Simulation summary

Compound; Symmetry; Functional; Density [g/cm3]; Decomposition energy (negative if stable) [meV per atom]; E_coh per atom [eV atom⁻¹]; expt.
PbO2; I4/mmm; PBE; 8.27; 358; 3.50; "PbO2 (rutile, P42/mnm): cohesive energy 232.3 kcal/mol; PbO2 (β, P42/mnm): density 9.375 g/cm³ (single crystal)"